Computed values

| Compound | Space group | System | Theory | Third- to second-order force ratio F_3/F_2 in percent at classical thermal displacements | 4ph percentage of the scattering rate of heat-carrying modes | 100 × κ_C/(κ_P + κ_C) |
|---|---|---|---|---|---|---|
| SrCu2O2 | I41/amd | at 300 K | DFT (r2SCAN) | 24 | 19 | 13 |